Simulation summary

formula; system; method; remark; log10 k_r (s⁻¹, ZPE-corrected, T = 125 °C); log10 k_r (s⁻¹, ZPE-corrected, T = 400 °C)
regular O atom near the interface of SiO2 on 4H-SiC(1-100); 2.0 Å into the amorphous SiO2 from interface 1, total charge +1, reaction: among the atoms of H in a bond of the channel, a step that breaks C-H and forms O-H; HSE06 + transition-state theory with a kT/h prefactor; "one path at one site in one model; a more direct path may be much lower; the products have a lower arrangement; not checked against measurements"; -4.4; 2.9
regular As-As bond near the Al₂O₃/As-terminated GaAs(001) interface; 1.5 Å into the GaAs from interface 2, the lower As-terminated (001) face of GaAs against Al2O3, total charge +1, reaction: among the atoms of As-H-As, a step that breaks As-H, As-As and O-Al and forms As-As, As-Al and O-H; HSE06 + transition-state theory with a kT/h prefactor; "one path at one site in one model; a more direct path may be much lower; an end point may not be fully relaxed; more than one step, with one saddle converged; the products have a lower arrangement; not checked against measurements"; 8.3; 10.4
an In dangling bond (backed by two P and one O) near the interface of Al2O3 on In-terminated InP(001); 0.4 Å into the InP from interface 2, the lower cation-terminated (001) face of InP against Al2O3, total charge 0, reaction: In• + HCl → In-Cl + H; r2SCAN+rVV10 + transition-state theory with a kT/h prefactor; "one path at one site in one model; the released atom ends up bonded, not free; may include a change elsewhere in the stack; not checked against measurements"; -5.8; 2.1
regular Ge–Ge linkage near the (001) Ge/GeO₂ interface (model #2); 0.0 Å into the Ge from interface 1, total charge 0, reaction: Ge-Ge + HF → Ge-F + H-Ge; r2SCAN + transition-state theory with a kT/h prefactor; "one path at one site in one model; may include a change elsewhere in the stack; the products have a lower arrangement; not checked against measurements"; -0.4; 5.3
an O vacancy near the interface of orthorhombic HfO2(100) on amorphous SiO2; 1.9 Å into the amorphous SiO2 from interface 1, total charge 0, reaction: Si-Si + H2 → Si-H + H-Si; HSE06 + transition-state theory with a kT/h prefactor; "one path at one site in one model; may include a change elsewhere in the stack; the products have a lower arrangement; not checked against measurements"; -11.6; -1.3
SiO₂ on Si₀.₇₅Ge₀.₂₅(001) coherently strained to Si; Si dangling bond (backed by two Si and one Ge, a centre of the Pb family) near the interface, 0.9 Å into the Si0.75Ge0.25 from interface 1, total charge 0, reaction: Si-F + H2O → Si-OH + HF; r2SCAN+rVV10 + transition-state theory with a kT/h prefactor; "one path at one site in one model; not checked against measurements"; 2.1; 6.8
O vacancy near the interface of SiO₂ on relaxed Si₀.₂₅Ge₀.₇₅(001); 1.4 Å into the amorphous SiO2 from interface 1, total charge 0, reaction: Si-Si + H2 → Si-H + H-Si; r2SCAN+rVV10 + transition-state theory with a kT/h prefactor; "one path at one site in one model; the products have a lower arrangement; not checked against measurements"; -8.7; 0.3
a regular Si-O bond near the interface of Si4O5N2 on Si(001); 1.4 Å into the amorphous Si4O5N2 from interface 1, total charge 0, reaction: among the atoms of Si-O + H2, a step that breaks H-H and forms Si-H and O-H; HSE06 + transition-state theory with a kT/h prefactor; "one path at one site in one model; a more direct path may be much lower; the products have a lower arrangement; not checked against measurements"; -0.6; 5.2
O vacancy near the interface between amorphous Al₂O₃ and monolayer WSe₂, Al₂O₃ on top; 3.2 Å into the amorphous Al2O3 from interface 1, total charge +1, reaction: H in the O vacancy → the vacancy + H on a nearby anion; HISS + transition-state theory with a kT/h prefactor; "one path at one site in one model; an end point may not be fully relaxed; may include a change elsewhere in the stack; a higher saddle may be missing; the path dips below its end; not checked against measurements"; 4.9; 8.4
Si•(O₂Si) dangling bond near the Si(111)/SiO₂ boundary; 1.4 Å into the amorphous SiO2 from interface 1, total charge 0, reaction: Si-H + HF → Si-F + H2; HISS + transition-state theory with a kT/h prefactor; "one path at one site in one model; an end point may not be fully relaxed; the products have a lower arrangement; not checked against measurements"; -13.7; -2.6
near-interface Si dangling bond with three O back-bonds at SiO₂/Si-strained Si₀.₅Ge₀.₅(001); 3.6 Å into the amorphous SiO2 from interface 2, total charge 0, reaction: Si-H + H′2 → Si-H′ + HH′; r2SCAN+rVV10 + transition-state theory with a kT/h prefactor; "one path at one site in one model; an end point may not be fully relaxed; the path dips below its end; the same calculation in HSE06 missed its lab check"; -19.7; -6.2
an O vacancy near the interface of amorphous Al2O3 on SnO(001); 1.7 Å into the amorphous Al2O3 from interface 1, total charge +1, reaction: H in the O vacancy → the vacancy + H on a nearby anion; r2SCAN+rVV10 + transition-state theory with a kT/h prefactor; "one path at one site in one model; the products have a lower arrangement; not checked against measurements"; 10.1; 11.5
As• defect bonded to one each of Al, Ga and In near the Al₂O₃/In₀.₅Ga₀.₅As(001) (As-terminated) interface; 1.1 Å into the In0.5Ga0.5As from interface 1, the upper As-terminated (001) face of In0.5Ga0.5As against Al2O3, total charge 0, reaction: among the atoms of As-H + HF, a step that breaks As-H, Al-O and F-H and forms As-As, O-Al, O-Al, Al-O, Al-O and H-H; HSE06 + transition-state theory with a kT/h prefactor; "one path at one site in one model; a more direct path may be much lower; an end point may not be fully relaxed; may include a change elsewhere in the stack; not checked against measurements"; -5.7; 2.1
dangling bond of Si3≡Si• type near the Si(001)/HfO₂ interface; 0.7 Å into the Si from interface 2, the lower (001) face of Si against HfO2, total charge 0, reaction: Si• + H2S → Si-SH + H; HISS + transition-state theory with a kT/h prefactor; "one path at one site in one model; a route with other bond changes is lower; the released atom ends up bonded, not free; not checked against measurements"; 2.5; 7.0
near-interface Si dangling bond with one Ge and two Si back-bonds under HfO₂/SiO₂ on Si-strained Si₀.₇₅Ge₀.₂₅(001); 0.4 Å into the Si0.75Ge0.25 from interface 1, the upper (001) face of Si0.75Ge0.25 against SiO2, total charge -1, reaction: Si-H → H in one of that atom's back bonds; HISS + transition-state theory with a kT/h prefactor; "one path at one site in one model; the bonds that change differ from those named; the same calculation in HSE06 missed its lab check"; 8.7; 10.6
Si dangling bond (backed by two N and one O) near the interface of SiO2 on Si3N4; 0.7 Å into the amorphous Si3N4 from interface 2, total charge +1, reaction: Si-H → bare Si + H on a nearby anion; HISS + transition-state theory with a kT/h prefactor; "one path at one site in one model; not checked against measurements"; -17.9; -5.1
V_O defect in the interface region of a-Hf₀.₅Zr₀.₅O₂ on a-SiO₂; 1.2 Å into the amorphous Hf0.5Zr0.5O2 from interface 1, total charge 0, reaction: the O vacancy + H2 → 2 H on its cations; r2SCAN+rVV10 + transition-state theory with a kT/h prefactor; "one path at one site in one model; the H2 is bound to the site; not checked against measurements"; -9.9; -0.3
N vacancy near the interface of pseudomorphic Al₀.₅Ga₀.₅N on GaN(0001); 1.0 Å into the Al0.5Ga0.5N from interface 1, the Ga face, (0001), of GaN against Al0.5Ga0.5N, total charge +2, reaction: H in the N vacancy → the vacancy + H on a nearby anion; HSE06 + transition-state theory with a kT/h prefactor; "one path at one site in one model; the products have a lower arrangement; not checked against measurements"; 4.2; 8.0
trivalent Ge center back-bonded to two Ge atoms and one O atom near the Ge(001)/Al₂O₃ interface; 0.3 Å into the Ge from interface 2, the lower (001) face of Ge against Al2O3, total charge 0, reaction: Ge-H → bare Ge + H on a nearby anion; RPBE + transition-state theory with a kT/h prefactor; "one path at one site in one model; the products have a lower arrangement; not checked against measurements"; 9.0; 10.8
dangling bond of Ge3≡Ge• type near the Ge(001)/HfO₂ interface; 0.7 Å into the Ge from interface 2, the lower (001) face of Ge against HfO2, total charge 0, reaction: Ge-H + HF → Ge-F + H2; r2SCAN+rVV10 + transition-state theory with a kT/h prefactor; "one path at one site in one model; an end point may not be fully relaxed; more than one step, with one saddle converged; HSE06 and r2SCAN have different tops; not checked against measurements"; -1.6; 4.6
N-vacancy defect near the interface between SiO₂ and GaN(1-100); 1.7 Å into the GaN from interface 1, total charge +1, reaction: the N vacancy + H2 → 2 H on its cations; HISS + transition-state theory with a kT/h prefactor; "one path at one site in one model; may include a change elsewhere in the stack; not checked against measurements"; -10.0; -0.4
single O vacancy in the near-interface region of an amorphous SiO₂/(-201)-oriented β-Ga₂O₃ structure; 5.1 Å into the amorphous SiO2 from interface 1, total charge 0, reaction: Si-Si + H2O → Si-OH + H-Si; r2SCAN + transition-state theory with a kT/h prefactor; "one path at one site in one model; an end point may not be fully relaxed; the path dips below its end; not checked against measurements"; -19.4; -6.0
an O vacancy near the interface of amorphous HfO2 on monolayer WS2; 6.1 Å into the amorphous HfO2 from interface 1, total charge 0, reaction: the O vacancy + H2 → 2 H on its cations; RPBE + transition-state theory with a kT/h prefactor; "one path at one site in one model; the H2 is bound to the site; not checked against measurements"; -5.0; 2.5